Simulation summary

When Cd on the Ga site (CdGa) (site 1 of 2) in rhombohedral ordered In0.5Ga0.5Se (R3m, no. 160) (sublattice concentration 1/8) is calculated with rev-vdW-DF2, the substitution energy is 0.76 eV.
We ran PET-MAD-S 1.6 (machine-learned potential) on Na on the Sr site (NaSr) in trigonal SrAg2S2 (P-3m1, no. 164) (sublattice concentration 1/9) and found that its substitution energy is 2.42 eV.
When Sr on the La site (SrLa) in trigonal LaPt2B (P3212, no. 153) (sublattice concentration 1/9) is calculated with r²SCAN, the substitution energy is 0.66 eV.
When Ti on the Ta site (TiTa) (10-fold site) in orthorhombic ditantalum silicide (Pnma, no. 62) (sublattice concentration 1/16) is calculated with HSE, the substitution energy is -0.36 eV.